Computed values

r2SCAN+rVV10 run on monoclinic (P21/c) Hf0.5Zr0.5O2 with Sn on 6.25% of the cation sites, clamped to the polar phase's (111) plane at -2% biaxial strain, in its own lowest orientation, one quasi-random Hf15Zr15Sn2O64 cell (remark: the monoclinic phase is strongly distorted) finished: effective coordination number of Sn = 5.8, mean bond length of Sn = 2.062 Å, effective coordination number of Hf = 6.4, mean bond length of Hf = 2.110 Å, effective coordination number of Zr = 6.3, mean bond length of Zr = 2.120 Å